Relaxed structures from a DFT study of these cases:
- N on O's site with added H near the interface of amorphous Al2O3 on β-Ga2O3(-201)
- N on O's site near the interface of amorphous Al2O3 on β-Ga2O3(-201)

They can include metastable forms and reference structures, such as a clean host or a free molecule. Learned potentials proposed many of the starting structures, and made any amorphous part.

A periodic cell (Al48Ga60HNO161), relaxed in r2SCAN:
271
Lattice="10.5862 0 0 0.3246 10.5813 0 0 0 25.3893" pbc="T T T"
Al 0.461 9.932 0.029
Ga 5.97 8.678 0.126
Ga 3.679 6.655 0.218
Ga 9.879 2.253 0.347
Ga 7.829 0.141 0.42
Ga 1.691 4.233 0.445
O 3.379 4.853 0.825
O 5.449 6.938 0.787
O 7.605 9.074 1.037
O 0.985 2.669 1.088
O 0.399 5.513 1.074
O 4.764 9.949 1.104
O 9.592 0.466 1.18
O 3.881 1.908 1.239
O 6.206 4.017 1.161
O 8.389 6.132 1.163
O 6.652 1.431 1.266
O 2.61 7.689 1.284
O 10.49 8.489 1.309
O 1.85 10.426 1.314
O 8.813 3.385 1.408
Ga 6.459 5.88 2.022
Ga 4.342 3.759 2.088
Ga 2.08 1.598 2.23
Ga 1.042 7.182 2.245
Ga 8.694 8.02 2.183
Ga 3.215 9.271 2.167
Ga 5.07 0.789 2.419
Ga 7.272 2.895 2.482
Ga 9.385 4.943 2.478
Ga 10.845 10.108 2.629
O 4.942 5.305 3.132
O 2.767 3.206 3.166
O 7.124 7.355 3.156
O 3.318 0.381 3.297
O 5.506 2.523 3.333
O 9.899 6.713 3.257
O 7.669 4.636 3.357
O 2.077 6.026 3.428
O 4.29 8.182 3.415
O 1.492 8.828 3.406
O 0.633 1.072 3.488
O 9.262 9.441 3.454
O 6.458 10.25 3.506
O 8.331 1.761 3.594
O 10.527 3.925 3.567
Ga 3.788 6.492 3.96
Ga 5.99 8.53 4.013
Ga 7.797 0.097 4.149
Ga 10.014 2.261 4.147
Ga 1.664 4.354 4.074
Ga 9.758 6.883 5.129
Ga 3.194 0.523 5.154
Ga 5.377 2.652 5.192
Ga 7.563 4.772 5.207
Ga 1.386 8.954 5.247
O 4.897 0.96 5.709
O 7.077 3.083 5.742
O 9.269 5.208 5.722
O 0.853 7.278 5.739
O 3.072 9.432 5.746
O 4.225 3.845 5.941
O 1.497 4.489 5.937
O 6.409 5.963 5.943
O 3.669 6.606 5.866
O 8.61 8.056 5.942
O 5.865 8.708 5.894
O 7.69 0.26 5.988
O 2.066 1.72 5.962
O 9.876 2.392 5.993
O 10.798 10.168 5.975
Ga 4.857 5.382 6.949
Ga 4.101 8.351 6.939
Ga 0.51 1.137 6.983
Ga 8.109 2.032 7.001
Ga 2.684 3.253 6.981
Ga 10.294 4.146 6.984
Ga 1.904 6.234 6.956
Ga 7.056 7.487 6.955
Ga 9.237 9.589 6.976
Ga 6.255 10.485 6.961
O 9.321 0.78 7.988
O 6.552 1.444 7.994
O 0.922 2.904 7.993
O 8.735 3.576 8.003
O 3.11 5.025 7.988
O 0.353 5.664 8.003
O 5.281 7.126 7.974
O 2.529 7.782 7.954
O 7.462 9.23 7.972
O 4.719 9.891 7.971
O 1.548 0.066 8.213
O 3.732 2.189 8.208
O 5.899 4.318 8.211
O 8.088 6.424 8.211
O 10.268 8.532 8.22
Ga 3.247 0.504 8.766
Ga 5.414 2.641 8.793
Ga 7.583 4.76 8.807
Ga 9.781 6.853 8.791
Ga 1.384 8.964 8.771
Ga 9.189 0.949 9.832
Ga 5.17 7.262 9.842
Ga 7.316 9.378 9.821
Ga 0.789 3.052 9.853
Ga 2.979 5.161 9.857
O 0.3 1.365 10.4
O 2.489 3.477 10.401
O 4.671 5.596 10.431
O 6.862 7.699 10.415
O 9.019 9.834 10.409
O 5.827 0.012 10.562
O 3.108 0.645 10.623
O 8.025 2.16 10.579
O 10.215 4.254 10.618
O 4 8.449 10.606
O 1.25 9.093 10.63
O 5.285 2.79 10.654
O 7.472 4.913 10.671
O 1.826 6.35 10.657
O 9.672 7.004 10.656
Ga 1.351 0.288 11.625
Ga 8.669 3.663 11.649
Ga 4.644 9.99 11.619
Ga 6.451 1.573 11.66
Ga 3.52 2.422 11.662
Ga 5.695 4.55 11.71
Ga 0.259 5.771 11.681
Ga 7.888 6.642 11.707
Ga 2.459 7.881 11.659
Ga 10.1 8.728 11.674
H 8.296 10.538 11.842
O 1.979 1.819 12.639
O 10.725 10.29 12.635
N 7.584 0.388 12.689
O 4.708 1.183 12.71
O 6.925 3.322 12.731
O 4.125 3.968 12.666
O 6.321 6.08 12.708
O 8.53 8.165 12.671
O 2.879 9.615 12.664
O 9.724 2.6 12.833
O 9.121 5.419 12.766
O 0.689 7.539 12.787
O 5.673 8.911 12.834
O 1.3 4.693 12.851
O 3.457 6.854 12.948
Ga 9.24 0.921 13.383
Ga 0.826 3.018 13.396
Ga 7.357 9.342 13.45
Ga 2.966 5.161 13.46
Ga 5.152 7.278 13.47
Al 2.79 9.74 14.433
Al 4.666 1.208 14.513
Al 6.892 3.379 14.53
Al 9.138 5.5 14.589
Al 0.559 7.651 14.602
O 4.45 10.152 14.941
O 6.318 1.735 14.956
O 8.547 3.879 15.069
O 0.187 5.98 15.114
O 1.298 0.257 15.151
O 9.097 1.001 15.212
O 0.745 2.931 15.227
O 5.669 4.521 15.212
O 2.163 8.245 15.16
O 2.883 5.055 15.269
O 8.012 6.68 15.317
O 5.332 7.372 15.319
O 7.262 9.484 15.283
O 3.534 2.311 15.359
O 9.985 8.765 15.407
Al 6.433 6.066 15.919
Al 1.859 1.725 16.016
Al 7.302 0.683 16.131
Al 4.063 3.9 16.1
Al 9.639 2.739 16.215
Al 5.559 9.054 16.175
Al 10.503 10.363 16.187
Al 1.355 5.159 16.445
Al 8.456 8.296 16.433
Al 2.34 8.316 16.966
O 5.639 0.144 17.06
O 0.112 1.387 17.136
O 7.957 2.274 17.055
O 10.472 4.183 17.189
O 1.504 6.787 17.345
O 3.949 9.054 17.264
O 8.719 10.214 17.25
O 2.643 4.17 17.431
O 6.925 5.25 17.398
O 6.744 8.084 17.35
O 1.042 9.466 17.459
O 2.608 1.045 17.554
O 5.09 3.513 17.669
O 9.308 7.192 17.708
Al 4.093 0.147 17.921
Al 6.969 3.406 18.094
Al 1.081 0.436 18.294
Al 8.207 5.941 18.366
Al 3.804 4.109 18.726
Al 0.327 7.417 18.694
Al 7.789 0.529 18.834
Al 10.214 4.1 18.922
O 8.46 4.252 18.989
Al 6.622 8.264 19.122
O 6.623 1.909 19.172
O 10.703 5.742 19.56
O 2.099 7.901 19.629
O 4.367 0.437 19.672
O 4.169 5.555 19.665
O 7.479 6.8 19.727
O 4.918 8.333 19.719
O 7.539 9.626 19.719
O 9.141 0.683 19.9
O 0.461 2.868 19.863
O 10.297 8.58 19.927
O 1.166 0.169 19.963
O 3.484 2.932 20.006
Al 3.603 7.169 20.119
Al 5.213 2.059 20.284
Al 1.937 3.062 20.826
Al 4.409 9.707 20.801
Al 10.526 1.269 20.909
Al 1.228 9.098 20.855
Al 9.054 9.597 20.875
O 5.813 3.713 20.974
Al 5.027 5.291 21.343
Al 0.326 5.815 21.308
Al 7.985 6.488 21.4
O 1.664 4.653 21.675
O 9.24 5.232 21.842
O 4.084 6.853 21.806
O 2.911 9.42 21.774
O 8.642 8.025 21.931
O 10.599 10.233 21.928
O 5.395 1.468 21.982
O 1.571 1.817 21.962
O 0.903 7.318 22.005
O 6.405 6.232 22.081
O 5.54 9.309 22.091
O 9.495 2.204 22.242
O 8.142 10.544 22.324
Al 6.157 0.061 22.751
Al 5.608 3.129 22.768
O 4.289 4.401 22.772
Al 5.481 7.634 22.831
Al 8.891 3.73 22.901
Al 9.259 0.64 23.22
Al 2.648 4.752 23.176
O 7.193 3.698 23.496
Al 3.102 9.403 23.563
Al 1.738 1.712 23.685
Al 0.977 7.363 23.738
Al 8.624 8.283 23.681
O 6.915 7.955 23.998
O 3.055 0.524 24.107
O 2.062 3.399 24.157
O 2.191 6.125 24.22
O 9.864 7.033 24.244
O 4.265 8.149 24.194
O 1.524 8.945 24.266
O 0.237 1.02 24.363
O 5.272 2.412 24.414
O 9.756 4.138 24.412
O 9.411 9.72 24.408
O 6.2 10.491 24.507
O 8.259 1.665 24.681
Al 4.49 0.965 25.149
Al 6.821 2.876 25.152
Al 9.583 5.649 25.3

A periodic cell (Al48Ga60HNO161, charge +2), relaxed in r2SCAN:
271
Lattice="10.5862 0 0 0.3246 10.5813 0 0 0 25.3893" pbc="T T T"
Al 0.453 9.921 0.04
Ga 5.957 8.677 0.137
Ga 3.668 6.654 0.223
Ga 7.822 0.14 0.437
Ga 9.871 2.247 0.359
Ga 1.684 4.224 0.46
O 3.374 4.851 0.813
O 5.439 6.939 0.786
O 7.601 9.065 1.03
O 0.978 2.657 1.088
O 0.393 5.504 1.077
O 4.754 9.951 1.101
O 9.583 0.463 1.181
O 3.875 1.908 1.239
O 6.2 4.013 1.155
O 8.382 6.129 1.166
O 6.646 1.433 1.258
O 2.6 7.692 1.281
O 10.482 8.486 1.309
O 1.84 10.424 1.314
O 8.81 3.386 1.408
Ga 6.458 5.881 2.019
Ga 4.339 3.76 2.084
Ga 2.074 1.597 2.237
Ga 1.036 7.183 2.247
Ga 8.689 8.019 2.19
Ga 3.206 9.272 2.169
Ga 5.064 0.794 2.422
Ga 7.269 2.899 2.483
Ga 9.382 4.944 2.485
Ga 10.84 10.11 2.637
O 4.939 5.307 3.122
O 2.762 3.212 3.159
O 7.12 7.357 3.154
O 3.315 0.385 3.297
O 5.506 2.525 3.332
O 9.896 6.713 3.262
O 7.666 4.635 3.359
O 2.072 6.033 3.43
O 4.288 8.19 3.413
O 1.488 8.829 3.408
O 0.627 1.072 3.495
O 9.256 9.443 3.458
O 6.456 10.256 3.504
O 8.325 1.766 3.6
O 10.521 3.927 3.577
Ga 3.787 6.497 3.949
Ga 5.989 8.535 4.008
Ga 1.661 4.359 4.067
Ga 7.793 0.102 4.154
Ga 10.009 2.262 4.153
Ga 9.764 6.887 5.13
Ga 3.201 0.531 5.151
Ga 5.389 2.656 5.188
Ga 7.57 4.773 5.206
Ga 1.392 8.961 5.246
O 4.901 0.97 5.719
O 9.272 5.215 5.738
O 7.083 3.09 5.762
O 0.851 7.293 5.759
O 3.075 9.444 5.752
O 4.238 3.853 5.935
O 1.5 4.502 5.934
O 6.422 5.974 5.933
O 3.679 6.616 5.858
O 5.878 8.719 5.893
O 7.695 0.268 5.997
O 2.068 1.728 5.957
O 9.875 2.394 6.005
O 8.624 8.062 5.955
O 10.803 10.171 5.988
Ga 4.868 5.396 6.925
Ga 1.917 6.238 6.947
Ga 7.067 7.493 6.946
Ga 4.118 8.357 6.922
Ga 0.514 1.145 6.977
Ga 8.119 2.037 7.017
Ga 2.689 3.267 6.954
Ga 10.3 4.154 6.984
Ga 9.241 9.6 6.978
Ga 6.27 10.491 6.96
O 9.321 0.778 8.018
O 6.559 1.454 8.014
O 0.933 2.917 7.986
O 8.753 3.576 8.036
O 3.128 5.038 7.977
O 0.367 5.664 8.023
O 5.301 7.138 7.964
O 2.549 7.782 7.951
O 7.479 9.24 7.99
O 4.738 9.894 7.971
O 1.553 0.076 8.207
O 3.724 2.213 8.197
O 5.909 4.352 8.21
O 8.091 6.438 8.225
O 10.257 8.559 8.26
Ga 3.259 0.516 8.718
Ga 5.406 2.676 8.741
Ga 1.401 8.964 8.737
Ga 7.596 4.771 8.813
Ga 9.788 6.861 8.776
Ga 0.817 3.066 9.832
Ga 3.012 5.187 9.835
Ga 5.212 7.269 9.82
Ga 7.365 9.372 9.834
Ga 9.226 0.924 9.867
O 0.338 1.375 10.376
O 2.51 3.512 10.399
O 4.697 5.619 10.443
O 6.891 7.706 10.441
O 9.011 9.862 10.518
O 5.869 0.012 10.561
O 3.145 0.659 10.583
O 8.081 2.138 10.643
O 5.306 2.815 10.622
O 1.857 6.375 10.646
O 4.053 8.458 10.603
O 1.281 9.095 10.601
O 10.27 4.211 10.72
O 7.514 4.902 10.685
O 9.685 7.005 10.66
Ga 1.423 0.287 11.504
Ga 6.451 1.579 11.536
Ga 3.542 2.457 11.633
Ga 2.501 7.895 11.626
Ga 4.678 9.999 11.597
Ga 8.722 3.624 11.727
Ga 5.745 4.569 11.693
Ga 0.294 5.81 11.666
Ga 7.926 6.633 11.698
Ga 10.12 8.736 11.664
O 1.98 1.866 12.596
O 2.925 9.63 12.617
O 10.811 10.269 12.579
O 4.69 1.193 12.664
O 6.978 3.342 12.729
O 4.173 3.99 12.662
O 6.367 6.092 12.722
O 8.584 8.167 12.708
O 9.161 5.402 12.779
O 0.7 7.565 12.797
O 5.755 8.974 12.842
N 7.411 0.573 12.869
O 9.816 2.477 12.941
O 1.378 4.821 12.867
O 3.508 6.925 12.964
H 8.203 1.127 13.174
Ga 0.892 3.169 13.316
Ga 5.223 7.333 13.438
Ga 7.456 9.376 13.448
Ga 3.065 5.222 13.466
Ga 10.297 0.888 13.873
Al 4.654 1.198 14.45
Al 2.815 9.733 14.369
Al 6.933 3.359 14.515
Al 9.16 5.491 14.585
Al 0.539 7.675 14.612
O 1.316 0.392 14.915
O 6.355 1.665 14.861
O 4.443 10.154 14.93
O 8.575 3.877 15.06
O 0.191 5.998 15.128
O 0.731 2.915 15.176
O 5.686 4.468 15.207
O 2.123 8.32 15.172
O 9.115 0.917 15.261
O 3.561 2.318 15.325
O 2.912 5.073 15.273
O 7.999 6.641 15.316
O 5.346 7.362 15.306
O 7.29 9.46 15.3
O 9.951 8.751 15.497
Al 6.409 6.021 15.896
Al 1.891 1.772 15.973
Al 4.07 3.896 16.094
Al 7.26 0.666 16.151
Al 9.621 2.772 16.23
Al 5.553 9.035 16.166
Al 1.364 5.18 16.444
Al 8.402 8.154 16.395
Al 10.263 10.305 16.475
O 5.627 0.156 17.03
O 7.886 2.312 16.968
Al 2.32 8.342 16.976
O 0.085 1.387 17.142
O 10.48 4.178 17.183
O 1.494 6.804 17.343
O 3.939 9.061 17.253
O 2.624 4.142 17.408
O 6.893 5.254 17.403
O 6.736 8.089 17.362
O 8.653 10.273 17.356
O 2.609 1.044 17.487
O 1.033 9.518 17.47
O 5.069 3.501 17.668
O 9.288 7.155 17.717
Al 4.089 0.145 17.902
Al 6.939 3.408 18.076
Al 1.11 0.496 18.296
Al 8.181 5.915 18.388
Al 3.774 4.103 18.722
Al 0.318 7.375 18.714
Al 7.711 0.495 18.92
Al 10.209 4.087 18.921
O 8.45 4.218 18.962
Al 6.593 8.235 19.142
O 6.604 1.901 19.165
O 4.345 0.431 19.649
O 10.686 5.726 19.571
O 2.054 7.896 19.623
O 4.127 5.549 19.655
O 7.462 6.779 19.744
O 4.883 8.324 19.707
O 7.495 9.597 19.775
O 9.109 0.674 19.936
O 0.454 2.85 19.856
O 10.255 8.587 19.92
O 1.129 0.172 19.956
O 3.452 2.917 19.992
Al 3.566 7.163 20.122
Al 5.175 2.063 20.283
Al 1.919 3.062 20.84
Al 4.397 9.702 20.797
Al 10.528 1.264 20.946
Al 1.212 9.092 20.876
Al 9.017 9.567 20.943
O 5.785 3.708 20.952
Al 4.997 5.286 21.341
Al 0.301 5.797 21.329
Al 7.957 6.472 21.426
O 1.642 4.646 21.683
O 9.215 5.216 21.841
O 4.057 6.847 21.799
O 2.893 9.418 21.761
O 10.582 10.215 21.93
O 5.375 1.457 21.966
O 1.545 1.808 21.966
O 0.87 7.325 21.991
O 8.628 8.009 21.955
O 6.373 6.221 22.088
O 5.526 9.3 22.082
O 9.475 2.191 22.233
O 8.124 10.549 22.325
Al 6.134 0.054 22.756
Al 5.587 3.117 22.767
O 4.264 4.381 22.754
Al 5.454 7.628 22.84
Al 8.869 3.718 22.911
Al 9.238 0.634 23.25
Al 2.632 4.744 23.188
O 7.171 3.681 23.486
Al 3.085 9.398 23.564
Al 1.725 1.706 23.699
Al 0.961 7.36 23.738
Al 8.609 8.258 23.72
O 6.894 7.948 23.998
O 3.041 0.517 24.102
O 2.046 3.392 24.162
O 2.175 6.126 24.209
O 9.853 7.012 24.245
O 4.245 8.144 24.188
O 1.505 8.943 24.256
O 0.219 1.014 24.36
O 5.256 2.393 24.407
O 9.742 4.125 24.409
O 9.397 9.709 24.408
O 6.182 10.483 24.504
O 8.25 1.656 24.674
Al 4.47 0.95 25.158
Al 6.803 2.862 25.157
Al 9.575 5.63 25.309

A periodic cell (Al48Ga60HNO161, charge +2), relaxed in r2SCAN:
271
Lattice="10.5862 0 0 0.3246 10.5813 0 0 0 25.3893" pbc="T T T"
Al 0.456 9.932 0.041
Ga 5.958 8.683 0.142
Ga 3.671 6.657 0.226
Ga 7.821 0.145 0.435
Ga 9.875 2.252 0.363
Ga 1.684 4.231 0.459
O 3.374 4.855 0.817
O 5.441 6.941 0.787
O 7.603 9.07 1.034
O 0.981 2.664 1.089
O 0.396 5.513 1.078
O 4.756 9.954 1.104
O 9.585 0.468 1.182
O 3.876 1.911 1.242
O 6.197 4.019 1.163
O 8.384 6.135 1.166
O 6.648 1.437 1.263
O 2.602 7.693 1.283
O 10.483 8.49 1.31
O 1.843 10.427 1.315
O 8.801 3.389 1.401
Ga 6.453 5.881 2.022
Ga 4.337 3.76 2.087
Ga 2.074 1.596 2.237
Ga 1.036 7.181 2.245
Ga 8.688 8.018 2.19
Ga 3.207 9.272 2.17
Ga 5.063 0.791 2.424
Ga 7.265 2.897 2.486
Ga 9.378 4.944 2.482
Ga 10.84 10.106 2.636
O 4.935 5.306 3.128
O 2.761 3.208 3.159
O 7.118 7.355 3.156
O 3.315 0.379 3.299
O 5.502 2.52 3.334
O 9.894 6.711 3.261
O 7.663 4.634 3.357
O 2.067 6.029 3.432
O 4.284 8.185 3.419
O 1.489 8.825 3.407
O 0.628 1.069 3.491
O 9.257 9.441 3.458
O 6.452 10.251 3.506
O 8.324 1.763 3.596
O 10.518 3.923 3.568
Ga 3.781 6.492 3.952
Ga 5.985 8.53 4.011
Ga 7.791 0.098 4.148
Ga 10.009 2.258 4.146
Ga 1.657 4.352 4.065
Ga 9.761 6.871 5.129
Ga 3.199 0.511 5.154
Ga 5.38 2.64 5.189
Ga 7.561 4.762 5.203
Ga 1.39 8.944 5.244
O 4.898 0.952 5.722
O 9.266 5.198 5.731
O 7.075 3.077 5.754
O 0.848 7.278 5.76
O 3.071 9.426 5.759
O 4.225 3.831 5.935
O 1.494 4.477 5.931
O 6.41 5.958 5.935
O 3.664 6.6 5.863
O 5.869 8.706 5.898
O 7.692 0.254 5.992
O 2.066 1.707 5.954
O 9.874 2.376 5.995
O 8.619 8.047 5.95
O 10.804 10.155 5.985
Ga 4.853 5.375 6.924
Ga 1.912 6.219 6.946
Ga 7.057 7.481 6.942
Ga 4.105 8.343 6.936
Ga 0.519 1.123 6.973
Ga 8.112 2.013 6.997
Ga 2.684 3.238 6.961
Ga 10.3 4.128 6.972
Ga 9.239 9.583 6.967
Ga 6.257 10.473 6.966
O 9.323 0.76 8.001
O 6.557 1.431 8.011
O 0.924 2.882 7.983
O 8.742 3.549 8.014
O 3.111 5.007 7.977
O 0.363 5.644 7.999
O 5.281 7.114 7.966
O 2.54 7.763 7.972
O 7.474 9.226 7.982
O 4.728 9.872 7.991
O 1.551 0.063 8.227
O 3.716 2.177 8.208
O 5.89 4.319 8.197
O 8.09 6.418 8.2
O 10.255 8.548 8.258
Ga 5.399 2.643 8.748
Ga 3.256 0.488 8.775
Ga 7.581 4.75 8.761
Ga 9.79 6.839 8.752
Ga 1.393 8.955 8.754
Ga 9.219 0.9 9.837
Ga 0.799 3.015 9.832
Ga 2.981 5.134 9.835
Ga 5.177 7.234 9.821
Ga 7.338 9.354 9.825
O 0.313 1.337 10.426
O 2.486 3.458 10.407
O 4.666 5.575 10.426
O 6.874 7.671 10.384
O 9.01 9.833 10.494
O 3.137 0.611 10.639
O 8.046 2.103 10.6
O 5.282 2.772 10.625
O 10.224 4.208 10.603
O 7.476 4.874 10.633
O 9.694 6.982 10.623
O 1.282 9.078 10.63
O 6.165 10.547 10.586
O 1.837 6.327 10.653
O 4.069 8.403 10.7
Ga 1.397 0.261 11.617
Ga 6.424 1.56 11.59
Ga 3.518 2.386 11.64
Ga 8.684 3.64 11.636
Ga 0.274 5.735 11.633
Ga 7.908 6.588 11.586
Ga 5.69 4.526 11.684
Ga 2.462 7.856 11.653
Ga 10.146 8.709 11.657
Ga 4.717 9.939 11.698
H 7.753 10.058 12.405
O 8.569 8.121 12.595
N 7.564 0.451 12.667
O 4.729 1.142 12.703
O 1.996 1.788 12.653
O 6.935 3.307 12.695
O 4.128 3.929 12.656
O 9.132 5.386 12.693
O 6.314 6.07 12.668
O 2.936 9.586 12.682
O 10.774 10.244 12.665
O 9.707 2.553 12.84
O 0.692 7.532 12.795
O 1.27 4.665 12.854
O 3.393 6.811 12.966
O 5.849 8.832 12.954
Ga 9.256 0.852 13.356
Ga 0.815 2.978 13.376
Ga 2.945 5.096 13.445
Ga 5.074 7.238 13.405
Ga 7.442 8.392 13.946
Al 2.824 9.74 14.439
Al 4.708 1.187 14.503
Al 6.919 3.378 14.484
Al 9.162 5.496 14.487
Al 0.556 7.672 14.615
O 6.371 1.722 14.909
O 8.564 3.914 15.031
O 7.908 6.727 14.988
O 4.477 10.145 14.953
O 1.345 0.29 15.144
O 10.742 6.007 15.119
O 9.118 0.979 15.198
O 0.765 2.954 15.219
O 5.673 4.5 15.167
O 2.159 8.269 15.176
O 2.889 5.059 15.261
O 5.377 7.4 15.292
O 3.583 2.31 15.355
O 7.334 9.492 15.378
O 9.985 8.808 15.455
Al 6.432 6.036 15.811
Al 1.907 1.775 16.015
Al 7.343 0.743 16.134
Al 4.077 3.912 16.088
Al 10.652 10.419 16.094
Al 9.665 2.787 16.204
Al 5.56 9.087 16.212
Al 1.362 5.166 16.439
Al 8.511 8.572 16.716
O 5.638 0.204 17.047
O 7.963 2.343 17
Al 2.353 8.331 16.98
O 0.127 1.415 17.116
O 10.477 4.209 17.193
O 7.013 5.318 17.285
O 1.511 6.798 17.348
O 3.962 9.077 17.276
O 2.652 4.158 17.413
O 6.769 8.168 17.416
O 8.688 10.305 17.352
O 1.069 9.508 17.451
O 2.618 1.081 17.56
O 5.125 3.596 17.667
O 9.315 7.263 17.724
Al 4.099 0.183 17.926
Al 6.988 3.453 18.063
Al 1.088 0.481 18.293
Al 8.208 5.997 18.359
Al 3.806 4.142 18.723
Al 0.364 7.423 18.719
Al 7.735 0.54 18.902
Al 10.199 4.125 18.926
O 8.441 4.295 18.97
O 6.625 1.948 19.161
Al 6.583 8.279 19.186
O 10.679 5.771 19.569
O 2.059 7.917 19.634
O 4.373 0.463 19.674
O 4.146 5.586 19.668
O 7.466 6.813 19.736
O 4.878 8.358 19.738
O 7.514 9.64 19.778
O 9.118 0.713 19.945
O 0.449 2.891 19.865
O 10.267 8.623 19.93
O 1.123 0.192 19.962
O 3.478 2.954 19.992
Al 3.57 7.19 20.146
Al 5.201 2.094 20.291
Al 1.933 3.091 20.826
Al 4.399 9.741 20.819
Al 1.214 9.121 20.895
Al 9.023 9.603 20.947
Al 10.537 1.299 20.951
O 5.802 3.735 20.97
Al 0.308 5.823 21.326
Al 5.006 5.31 21.351
Al 7.967 6.492 21.416
O 1.654 4.675 21.677
O 9.224 5.239 21.842
O 4.058 6.867 21.821
O 2.894 9.444 21.774
O 10.588 10.244 21.94
O 5.392 1.485 21.976
O 1.558 1.838 21.96
O 0.876 7.35 21.995
O 8.633 8.033 21.951
O 6.382 6.252 22.081
O 5.532 9.326 22.096
O 9.483 2.215 22.241
O 8.132 10.573 22.331
Al 6.144 0.08 22.766
Al 5.598 3.142 22.78
O 4.274 4.403 22.765
Al 5.461 7.651 22.847
Al 8.877 3.744 22.915
Al 2.637 4.763 23.187
Al 9.246 0.655 23.255
O 7.182 3.706 23.499
Al 3.092 9.415 23.577
Al 1.731 1.724 23.694
Al 0.968 7.375 23.743
Al 8.615 8.272 23.718
O 6.902 7.961 24.002
O 3.049 0.537 24.104
O 2.049 3.409 24.158
O 2.182 6.143 24.212
O 9.859 7.028 24.245
O 4.255 8.165 24.198
O 1.511 8.958 24.262
O 0.227 1.029 24.361
O 5.268 2.412 24.415
O 9.753 4.143 24.411
O 9.402 9.722 24.41
O 6.193 10.499 24.514
O 8.256 1.667 24.677
Al 4.48 0.967 25.16
Al 6.816 2.878 25.164
Al 9.581 5.647 25.309
